Computed values

| crystal | space group | theory | elastic stiffness c33 [GPa] | elastic stiffness c44 [GPa] | intraband plasma frequency ωp (isotropic average) [eV] | basal-plane Drude plasma energy ħω_p [eV] | ρ × λ (directional average) [10⁻¹⁶ Ω m²] | product of resistivity and electron mean free path in the ab plane [10⁻¹⁶ Ω m²] |
|---|---|---|---|---|---|---|---|---|
| MgLa2InN | P4/mmm | PBEsol | 92.22 | 59.25 | 2.635 | 2.674 | 32.47 | 30.62 |